First-principles data

[mBEEF] tetragonal LaTi5Al4 (space group P4/mmm, #123): calculated band gap = 0.0 eV
[r2SCAN] V2Se5 (space group C2/c) (remark: doubtful: the gap is so narrow that the bands may be crossed or inverted): calculated band gap = 0.1 eV